Simulation summary

compound & space group & case & method & bulk modulus [GPa] & lab value \\
\hline
In4NPAs2 & R3m & - & PET-MAD-S 1.6 (machine-learned potential) & 68 & - \\
ordered GeS$_{0.5}$Se$_{0.5}$ & R-3m & - & DFT (LDA) & 74 & - \\
Cd2Hg2SeTe3 & Cm & - & Stillinger-Weber (force field) & 45 & - \\
ordered In$_{0.5}$Ga$_{0.5}$Sb & P3m1 & - & DFT (PBE) & 39 & - \\
ordered ZnS$_{0.4}$Se$_{0.2}$Te$_{0.4}$ & I-4m2 & - & DFT (PBE) & 55 & - \\
InBPSb & R3m & at 3 GPa & MACE-MPA-0 (machine-learned potential) & 85 & - \\
zinc-blende gallium antimonide & - & - & PET-OMAD-S (machine-learned potential) & 48 & bulk modulus = 57 GPa (zincblende) \\
Al$_{2}$I$_{2}$P$_{2}$Zn & P1 & - & PET-MAD-S 1.6 (machine-learned potential) & 25 & - \\